CdYRbN2 (P222) by optB88-vdW -> electron effective mass 0.31 electron masses
PbHfSi4N8 (R3m) by DFT-PBEsol -> electron effective mass 0.24 electron masses